First-principles data

substitutional F at a top-layer Si site of the Si-terminated C54-TiSi₂(111) surface (lattice parameters a < b < c, F moves off the lattice site on relaxation) was studied in rev-vdW-DF2 (remark: the clean surface is partly reconstructed), where its height of F above the clean surface's top atoms equals 0.65 Å, its displacement of F from the lattice site equals 1.73 Å, its distance from F to the nearest Si equals 1.79 Å, its distance from F to the nearest Ti equals 2.16 Å, its Bader charge of F equals -0.85 e and its largest displacement of a host atom equals 0.27 Å.